Computed values

r2SCAN+D3(BJ) run on Zr₃S₅Te (P3m1), +3% uniaxial strain along [11-20] finished: ⟨ε_⊥⟩ = -0.623 %